Crystal & Space group & Functional & Result \\
\hline
Rb3Ag2FeF9 & P-3m1 & r2SCAN+U & avg. Bader charge (Rb) 0.91 e; avg. Bader charge (Ag) 1.02 e; avg. Bader charge (Fe) 2.11 e; avg. Bader charge (F) -0.77 e \\
C$_9$H$_{12}$N$_2$O$_6$ & No. 1 & r2SCAN+rVV10 & avg. Bader charge (C) 0.72 e; avg. Bader charge (H) 0.28 e; avg. Bader charge (O) -1.19 e; avg. Bader charge (N) -1.34 e \\
cerium scandium antimonide (CeScSb) & No. 139 & r2SCAN+rVV10 & avg. Bader charge (Ce) 1.17 e; avg. Bader charge (Sc) 0.87 e; avg. Bader charge (Sb) -2.03 e \\
Sc3Co4Ga2 & C2/m & r²SCAN & avg. Bader charge (Sc) 1.52 e; avg. Bader charge (Co) -0.86 e; avg. Bader charge (Ga) -0.57 e \\
BaZr4N6 & Cmcm & r²SCAN & avg. Bader charge (Ba) 1.40 e; avg. Bader charge (Zr) 2.31 e; avg. Bader charge (N) -1.77 e \\
CuPuRbSeTe$_2$ & No. 11 & r2SCAN+rVV10 & avg. Bader charge (Rb) 0.80 e; avg. Bader charge (Cu) 0.21 e; avg. Bader charge (Pu) 1.69 e; avg. Bader charge (Te) -0.79 e; avg. Bader charge (Se) -1.13 e \\
K$_3$SbSc$_2$Te$_6$ & No. 12 & r2SCAN+rVV10 & avg. Bader charge (K) 0.78 e; avg. Bader charge (Sc) 1.72 e; avg. Bader charge (Sb) 0.76 e; avg. Bader charge (Te) -1.09 e \\
NaIr4P12 & Im-3 & r²SCAN & avg. Bader charge (Na) 0.86 e; avg. Bader charge (Ir) -0.12 e; avg. Bader charge (P) -0.03 e \\